Calculated properties

h-boron nitride, Si substitutional on B adjacent to H at an interstitial site (Si(B)–H(i)), at the measured lattice, charge +1, spin 1/2, about Cs symmetry, nucleus: N with 1 H at 1.03 Å, 2 B at 1.52 Å and 1 Si at 1.80 Å, 1.8 Å from the atom with the most spin / r2SCAN on HSE06 geometries (remark: this charge is never the stable one; in a test radical the isotropic part was over 25% off the all-electron value) / isotropic hyperfine parameter A_iso of ¹⁴N: 40.1 MHz / dipolar hyperfine coupling T of ¹⁴N (A∥ = A_iso + 2T): 3.11 MHz